At the DFT (LDA) level, Rb3LaBr6 in R-3 shows a mean atomic volume of 39.8 A^3/atom.

At the optB88-vdW level, ordered Cd0.25Hg0.75Te in I-42m, tetragonal shows a mean atomic volume of 36.4 A^3/atom.

According to DFT (r2SCAN), Ge3S2Se in Cmcm, orthorhombic has a mean atomic volume of 21.4 A^3/atom.

According to MS0, Ti4Al3 in P6/mmm has a mean atomic volume of 16.3 A^3/atom.